First-principles data

RbBiTe2 (R-3m, rhombohedral) / r2SCAN shifted to the HSE06 gap+SOC / calculated offset of the absorption onset above the band gap 0.17 eV / optical absorption edge at 10 μm⁻¹ (direct transitions only) 1.30 eV / α_dir(589 nm) 27 per μm / ideal solar cell efficiency η (thickness L = 0.5 μm, direct absorption) 25.1 %
PbSc2S4 (Pnma, orthorhombic) / r2SCAN shifted to the HSE06 gap / calculated offset of the absorption onset above the band gap 0.48 eV / optical absorption edge at 10 μm⁻¹ (direct transitions only) 3.32 eV / α_dir(589 nm) 0.00 per μm / ideal solar cell efficiency η (thickness L = 0.5 μm, direct absorption) 5.2 %